tetragonal Cd2SeTe (P-4m2, #115), +3% uniaxial deformation along [100], cell otherwise fixed by Stillinger-Weber (force field) => lowest ω_opt(Γ) (< 0 if imaginary) 86.50 cm-1
tetragonal Ge7Si (P-4m2, #115), +2% uniaxial deformation along [100], cell otherwise fixed by GFN1-xTB (tight binding) => lowest ω_opt(Γ) (< 0 if imaginary) 56.34 cm-1
CrPt6In (P4/mmm) by MACE-MPA-0 (machine-learned potential) => lowest ω_opt(Γ) (< 0 if imaginary) 73.12 cm-1
hexagonal V6CuTeSe (P-6, #174) by SevenNet-l3i5 (machine-learned potential) (remark: doubtful: it relaxed to a cell whose proportions differ from the given one's by over 8%) => lowest ω_opt(Γ) (< 0 if imaginary) 56.60 cm-1
tetragonal Nb4RuCo4Ni (P4/mmm, #123) by PET-OMat-S (machine-learned potential) => lowest ω_opt(Γ) (< 0 if imaginary) 56.71 cm-1
tetragonal Sc4ZrFe5 (P4/mmm, #123) by PBEsol => lowest ω_opt(Γ) (< 0 if imaginary) 54.75 cm-1
monoclinic Au2ZnSiSe2Te2 (C2, #5) by PBEsol => lowest ω_opt(Γ) (< 0 if imaginary) 33.03 cm-1
Sr4PbO5 (I4) by SevenNet-0 (machine-learned potential) => lowest ω_opt(Γ) (< 0 if imaginary) 48.28 cm-1
tetragonal Li3CdSc8Ni4 (I4/mmm, #139) by PET-OMat-S (machine-learned potential) => lowest ω_opt(Γ) (< 0 if imaginary) 53.91 cm-1
tetragonal Cr4N3 (I4/mmm, #139) by SevenNet-0 (machine-learned potential) => lowest ω_opt(Γ) (< 0 if imaginary) 103.4 cm-1
orthorhombic SnPb2STe2 (Imm2, #44) by PET-MAD-S 1.6 (machine-learned potential) => lowest ω_opt(Γ) (< 0 if imaginary) -78.05 cm-1
tetragonal Ni4BiSn2Sb (I4/mmm, #139) by PET-OMat-S (machine-learned potential) => lowest ω_opt(Γ) (< 0 if imaginary) -87.85 cm-1